Calculated properties

LAK on r2SCAN geometries run on amorphous InGaO_x (In/Ga = 1/5), O atom (of a hydroxyl; neighbours Ga at 1.82 Å (which has 4 O), Ga at 2.05 Å (6 O); H at 0.980 Å; 0.98 Å from the defect) at interstitial H (charge -1; as a hydroxyl; nearest metals Ga at 2.3 Å, Ga at 2.6 Å, In at 2.7 Å, Ga at 2.8 Å and Ga at 3.1 Å) (remark: such values missed their lab check; a learned potential made the glass; metals trap two of the electrons, and in HSE06 such forms are almost never as stable as charge +1) finished: nuclear quadrupole coupling constant C_Q of ¹⁷O = 5.89 MHz, quadrupolar asymmetry parameter η_Q = 0.88